Within DFT-r2SCAN, substitutional Pd on the Si site in alpha-quartz silica (P3₂21, #154) (N↑ − N↓ equivalent to 2 μB at q = 0 and 1 μB at q = -1, higher-lying local minimum at q = -1) (remark: the spin is unsure; a lower state was found; such values missed their lab check) is found to have an emission width at 0 K (electron capture at charge 0) of 0.56 eV and an emission width at 0 K (hole capture at charge -1) of 0.55 eV.

An O atom (bonded to 2 Ga and 1 Zn; 3.97 Å from the defect) at an O vacancy holding one H (charge -1; as H on metal; the missing O was bonded to 1 In and 3 Ga; nearest metals Ga at 2.0 Å, Ga at 2.2 Å, Ga at 2.5 Å, In at 2.5 Å and In at 2.9 Å) in amorphous InGaZnO₄ was studied in LAK on r2SCAN geometries (remark: such values missed their lab check; a learned potential made the glass; metals trap two of the electrons, and in HSE06 such forms are almost never as stable as charge +1), where its quadrupole coupling C_Q of ¹⁷O equals 4.42 MHz.